DFT results

Task: estimate the hybrid DFT (HSE06) result for a Ga vacancy near the interface of Al2O3 on the Ga-terminated surface of GaAs(001) (3.2 Å into the GaAs from interface 1, the upper cation-terminated (001) face of GaAs against Al2O3, at a site bonded to 4 As) (remark: one site in one model; includes a wider rearrangement of the stack; the defect moves or rebonds away from this site; not converged with the cell's size; this method missed its lab check; includes rebonding).
Answer: mass-weighted displacement ΔQ between charge states +1 and -3 30.9 amu^½ Å

Q: What does DD-r²SCAN give for Y on Hf's site next to interstitial H in monoclinic HfO2 [P21/c] (net spin 0 μB at charge 0 and 1 μB at charge -1) (remark: one charge is never the lowest (negative U))?
A: The mass-weighted displacement ΔQ between charge states 0 and -1 is 2.50 amu^½ Å and the maximum atomic displacement between charge states 0 and -1 is 0.20 Å.

Task: estimate the HISS result for a Ge-site vacancy in rutile GeO2 (net spin 2 μB at charge -2 and 1 μB at charge -3).
Answer: mass-weighted displacement ΔQ between charge states -2 and -3 2.38 amu^½ Å and maximum atomic displacement between charge states -2 and -3 0.17 Å

Q: What does hybrid DFT (HSE06) give for S substituting for O in HfZrO4 [Pc, no. 7] (on the O site with 1 Hf + 2 Zr neighbours at a mean 2.11 Å, net spin 0 μB at charge 0 and 1 μB at charge -1, in a metastable form at charge 0)?
A: The mass-weighted displacement ΔQ between charge states 0 and -1 is 1.91 amu^½ Å and the maximum atomic displacement between charge states 0 and -1 is 0.18 Å.

Task: estimate the DD-r²SCAN result for P substituting for S in zinc blende ZnS (net spin 0 μB at charge +1 and 1 μB at charge 0).
Answer: mass-weighted displacement ΔQ between charge states +1 and 0 10.21 amu^½ Å and maximum atomic displacement between charge states +1 and 0 0.84 Å

Q: What does DD-r²SCAN give for C substituting for O in monoclinic ZrO2 [P21/c, no. 14] (on the O site with 4 Zr neighbours at a mean 2.21 Å, net spin 0 μB at charge 0 and 1 μB at charge -1, in a metastable form at charge 0) (remark: one charge is never the lowest (negative U))?
A: The mass-weighted displacement ΔQ between charge states 0 and -1 is 5.91 amu^½ Å and the maximum atomic displacement between charge states 0 and -1 is 0.93 Å.

Task: estimate the DD-r²SCAN result for B substituting for Si paired with a N-site vacancy in beta-Si3N4 [P63/m, no. 176] (on the N site with 3 Si neighbours at a mean 1.73 Å, net spin 0 μB at charge +2 and 1 μB at charge +1) (remark: one charge is never the lowest (negative U)).
Answer: mass-weighted displacement ΔQ between charge states +2 and +1 3.94 amu^½ Å and maximum atomic displacement between charge states +2 and +1 0.50 Å

Q: What does hybrid DFT (HSE06) give for a Ga-site vacancy paired with H in an interstitial position in beta-Ga2O3 [C2/m, no. 12] (on the Ga site with 4 O neighbours at a mean 1.84 Å, net spin 1 μB at charge +1 and 2 μB at charge 0, in a metastable form at charge +1) (remark: may be a broken-symmetry spin state; one charge is never the lowest (negative U); the spin is unsure)?
A: The mass-weighted displacement ΔQ between charge states +1 and 0 is 2.45 amu^½ Å and the maximum atomic displacement between charge states +1 and 0 is 0.18 Å.

Q: What does HSE06+D3(BJ) give for interstitial H near the interface of amorphous HfO2 on monolayer WSe2 (0.3 Å into the monolayer WSe2 from interface 1, bonded to 1 O at charge +1, bonded to 1 Hf at charge -1) (remark: one site in one model; one charge is only metastable; this method missed its lab check; includes rebonding)?
A: The mass-weighted displacement ΔQ between charge states +1 and 0 is 9.1 amu^½ Å.

Task: estimate the hybrid DFT (HSE06) result for interstitial C next to interstitial O in 4H-SiC [P63mc] (net spin 0 μB at charge +2 and 1 μB at charge +1).
Answer: mass-weighted displacement ΔQ between charge states +2 and +1 0.73 amu^½ Å and maximum atomic displacement between charge states +2 and +1 0.08 Å

Task: estimate the hybrid DFT (HSE06) result for a vacancy of As next to interstitial H in zinc-blende GaAs [F-43m] (net spin 1 μB at charge -1 and 0 μB at charge -2) (remark: one charge is never the lowest (negative U); the same atoms are lower as another defect).
Answer: mass-weighted displacement ΔQ between charge states -1 and -2 11.85 amu^½ Å and maximum atomic displacement between charge states -1 and -2 1.11 Å

Q: What does DD-r²SCAN give for a substitutional Al impurity paired with a substitutional Ga impurity in c-Si (net spin 0 μB at charge 0 and 1 μB at charge -1)?
A: The mass-weighted displacement ΔQ between charge states 0 and -1 is 1.80 amu^½ Å and the maximum atomic displacement between charge states 0 and -1 is 0.18 Å.

Task: estimate the DD-r²SCAN result for Ni substituting for Cd in zinc blende CdTe [F-43m, no. 216] (net spin 2 μB at charge 0 and 1 μB at charge -1).
Answer: mass-weighted displacement ΔQ between charge states 0 and -1 3.56 amu^½ Å and maximum atomic displacement between charge states 0 and -1 0.12 Å

Q: What does DFT (r2SCAN) give for W substituting for In paired with interstitial O in InGaZnO4 [P2/m, no. 10] (with its cations ordered, on the In site with 6 O neighbours at a mean 2.19 Å, net spin 0 μB at charge +3 and 1 μB at charge +2, in a metastable form at charge +3) (remark: one charge is never the lowest (negative U))?
A: The mass-weighted displacement ΔQ between charge states +3 and +2 is 6.17 amu^½ Å and the maximum atomic displacement between charge states +3 and +2 is 0.55 Å.

Task: estimate the DD-r²SCAN result for C on Al's site next to a vacancy of O in alpha-Al2O3 [R-3c] (net spin 0 μB at charge +3 and 1 μB at charge +2, in a metastable form at charge +3) (remark: one charge is never the lowest (negative U)).
Answer: mass-weighted displacement ΔQ between charge states +3 and +2 1.85 amu^½ Å and maximum atomic displacement between charge states +3 and +2 0.28 Å

Task: estimate the hybrid DFT (HSE06) result for interstitial H near the interface of amorphous Y2O3 on amorphous SiO2 (3.7 Å into the amorphous Y2O3 from interface 1, bonded to 1 O at charge +1, bonded to 3 Y at charge -1) (remark: one site in one model; includes a wider rearrangement of the stack; its depth differs with its charge; this method missed its lab check; includes rebonding).
Answer: mass-weighted displacement ΔQ between charge states +1 and -1 17.8 amu^½ Å